According to PET-OMat-S (machine-learned potential), a neutral Si vacancy in Cd2SiGeAs4 (I-4) (32-atom cell, from the pure elements) has a formation energy of 2.35 eV.